DFT results

Y3PtAl3Ge2 (P-62m), (10-10) surface, 12.0 Å film / r2SCAN+D3(BJ)+SOC / density of electronic states g(E) within roughly 0.2 eV on either side of the Fermi level: 0.207 states/eV per atom
SnCoF6(10-10) surface (R-3), 7.6 Å film / DFT-r2SCAN / ionization energy: 6.59 eV
NbTaTi2C4 (Pmmm), N_C (next to 2 Ta and 4 Ti), 1 in 16 / DFT-HSE06 / density of electronic states g(E) within roughly 0.4 eV on either side of the Fermi level: 0.225 states/eV per atom
Sn2Ga3PtY3(10-10) surface (P-62m), 6.3 Å film / optB88-vdW (remark: doubtful) / work function: 3.57 eV
Ni3Cu2Al (P-3m1) / DFT-r2SCAN / lattice parameter along the a axis: 4.999 Å / c-axis lattice parameter: 6.168 Å / calculated density: 8.213 g cm⁻³ / avg. NN distance rNN: 2.464 Å / separation of the closest pair of atoms: 2.446 Å
SnAg2BaS2Se2(100) surface (C2), 12.3 Å film / PET-OMat-S+D3(BJ) (machine-learned potential) / surface formation energy: 0.42 J/m^2
BaSeS (Cmcm) / rev-vdW-DF2 / calculated energy band gap: 0.71 eV
RuI3 (R-3), sheet, 2 layers / optB88-vdW / work function: 5.48 eV